Calculated properties

| formula | space group | theory | result | experiment |
|---|---|---|---|---|
| Al₂Ca₂Se₅ | P2₁, #4 | r2SCAN+rVV10 | mass per unit volume 3.58 g/cc; decomposition energy (negative if stable) 77 meV/atom; cohesive energy 4.36 eV per atom | - |
| Li3AlSiO5 | P21 | r2SCAN+D4 | mass per unit volume 2.65 g/cc; decomposition energy (negative if stable) 12 meV/atom | - |
| HoOF | R3̄m, #166 | r2SCAN+rVV10 | mass per unit volume 8.76 g/cc; decomposition energy (negative if stable) -34 meV/atom | HoOF (phase not stated): density 8.4 g/cm³ |
| Ba₃SiO₄I₂ | P1̄, #2 | DFT (PBE) | mass per unit volume 4.60 g/cc; decomposition energy (negative if stable) 16 meV/atom; cohesive energy 5.18 eV per atom | - |
| IrLaSe₃ | Pnma, #62 | r2SCAN+rVV10 | mass per unit volume 8.54 g/cc; decomposition energy (negative if stable) 19 meV/atom; cohesive energy 5.33 eV per atom | - |
| ScV6Ge4As2 | P6/mmm | r2SCAN meta-GGA | mass per unit volume 6.77 g/cc; cohesive energy 4.65 eV per atom; N(E_F) 0.536 per eV per atom | - |
| Ba3Sc2Cr2As2O5 | I4/mmm | r2SCAN meta-GGA | mass per unit volume 5.52 g/cc; decomposition energy (negative if stable) -21 meV/atom; cohesive energy 5.43 eV per atom; N(E_F) 0.32 per eV per atom | - |
| CuNaSe | P6₃/mmc, #194 | r2SCAN meta-GGA | mass per unit volume 4.60 g/cc; cohesive energy 3.23 eV per atom | - |